Calculated properties

We ran r2SCAN+rVV10 on ordered W₀.₅Mo₀.₅S₂ (P6̄m2) (temperature: 300) and found that its largest principal value of the r2SCAN BTE lattice thermal conductivity tensor at 300 K is 138.96 W/mK, its directionally averaged lattice thermal conductivity κl at 300 K for a monoisotopic composition (Peierls–Boltzmann equation, r2SCAN) is 115.92 W/mK, its r2SCAN BTE 4ph share of heat-carrying phonon scattering at T = 300 K is 4.0 %, its r2SCAN BTE mean free path Λ50 at 50% thermal conductivity accumulation at 300 K is 260.8 nm, its r2SCAN phonon thermal conductivity in the a direction at 300 K from Boltzmann transport theory is 138.96 W/mK and its κph(300 K) parallel to b from the Peierls–Boltzmann equation at the r²SCAN level is 138.96 W/mK.
When HgAl₂Te₄ (Pc) is calculated with an optimally tuned hybrid (PBE-based), the tuned fraction of short-range exact exchange is 31.6 % and the ⟨r²⟩ − ⟨r⟩² of the Wannier function used for tuning is 3.31 Å².
When PtAuInBi (P3m1) is calculated with r2SCAN, the B0 is 99 GPa.
When Sc2InN (P63/mmc) is calculated with r2SCAN, the phonon-limited resistivity at 300 K along the most conductive direction (r2SCAN) is 15.89 uOhm cm, the ratio of the largest to the smallest principal resistivity calculated with r2SCAN is 4.97, the ρph(77 K) from Ziman's formula with r2SCAN is 2.80 uOhm cm, the temperature coefficient of the phonon-limited resistivity at 300 K in r2SCAN is 0.396 % per K, the Drude relaxation time at 300 K (r2SCAN) is 12.1 fs and the ħω_p (r²SCAN) is 4.32 eV.
We ran r2SCAN on Ca₄TlPb₃ (R3̄m) and found that its mass per unit volume is 6.88 g/cm^3, its energy relative to the most stable decomposition products is 9 meV atom⁻¹, its cohesive energy per atom is 2.98 eV atom⁻¹ and its Fermi-level density of states is 0.49 per eV per atom.
We ran r2SCAN on Pd₁₆B₃ (C2/c) and found that its magnetic moment per atom is 0.0 μ_B/atom.
When NbNOF6 (P-1) is calculated with HSE06, the computed direct band gap is 5.24 eV.
When CsAu₂Zn₂ (I4/mmm) is calculated with r2SCAN, the mass per unit volume is 7.83 g/cm^3, the energy relative to the most stable decomposition products is 110 meV atom⁻¹, the cohesive energy per atom is 2.26 eV atom⁻¹ and the Fermi-level density of states is 0.27 per eV per atom.
We ran r2SCAN on Th₂Ir₃Al (R3̄m) and found that its mass per unit volume is 15.58 g/cm^3, its energy relative to the most stable decomposition products is 105 meV atom⁻¹, its cohesive energy per atom is 7.11 eV atom⁻¹ and its Fermi-level density of states is 0.74 per eV per atom.
We ran r2SCAN+rVV10 on cinnabar HgTe (P3₁21) and found that its magnetic moment per atom is 0.0 μ_B/atom.
When Fe₅Pd₇Se₈ (Pm) is calculated with r2SCAN, the mass per unit volume is 8.28 g/cm^3, the energy relative to the most stable decomposition products is 104 meV atom⁻¹, the cohesive energy per atom is 3.86 eV atom⁻¹ and the Fermi-level density of states is 0.47 per eV per atom.
When Ba₂HgSbO₆ (Fm3̄m) is calculated with G0W0@r2SCAN, the G0W0/r2SCAN relative band narrowing at EF is -12 %, the occupied bandwidth from G₀W₀ on top of r²SCAN is 7.00 eV and the quasiparticle renormalization factor Z at EF from G₀W₀ on top of r²SCAN is 0.58.
When Cu₂CdO₄ (I4₁/a) is calculated with r2SCAN+U, the magnetic moment per atom is 0.0 μ_B/atom.
We ran r2SCAN on BaNiP₂ (Pmma) and found that its computed bandgap is 0.3 eV.
We ran PBEsol on Hf₂Ir₄InSn (P4/mmm) and found that its elastic shear modulus is 98 GPa and its Young's modulus (Y) is 257 GPa.
We ran r2SCAN on Li₂CaO (P3m1) (non-spin-polarized) and found that its volume per atom is 19 A^3/atom.
We ran r2SCAN+DMFT at 600 K with a fixed double counting on YMnGa (P-62m) and found that its relative change in resistivity for a tenfold reduction in the assumed scattering rate is 3 %, its paramagnetic PF (DMFT, 600 K) is 0.2 μW/(cm K²) and its electronic thermal conductivity κe in the paramagnetic state at 600 K from DMFT is 6.1 W/mK.
We ran r2SCAN on the (110) surface of Au3Hg (Pm-3m) and found that its E_surf is 0.7 J/m^2.
When chalcopyrite CdGeAs₂ is calculated with r2SCAN, the magnetic moment per atom is 0.0 μ_B/atom.
When KTP-type TlTiO(AsO₄) (temperature: 300) is calculated with Boltzmann equation in r2SCAN, the mode-averaged phonon linewidth normalized by frequency at 300 K with the r2SCAN meta-GGA is 3.9 % and the r2SCAN coherence fraction κC/(κP + κC) at 300 K is 65 %.
We ran r2SCAN on La₃Cu₂O₆ (I4/mmm) and found that its elastic shear modulus is 54 GPa and its Young's modulus (Y) is 145 GPa.
We ran PBEsol against the same mixture relaxed again on AlHf₇N₈ (P3m1) (compare: mixture) and found that its PBEsol energy relative to the mixture of competing phases is 100 meV atom⁻¹.
We ran r2SCAN+rVV10 on a (111̄)-oriented ordered Rb₁.₅K₀.₅LiYOF₅ surface (C2/c) (remark: perhaps lowered by a distortion) and found that its E_surf is 0.4 J/m^2.
We ran full matrix elements in PBEsol, on HSE06's bands on KIrTe₂ (R3̄m) (carriers: electrons) and found that its μe from full e–ph matrix elements is 540 cm2/V·s.